Within RPBE, the (112) surface of BaRhSn4 (Cmcm) is found to have a vacuum work function of 3.48 eV.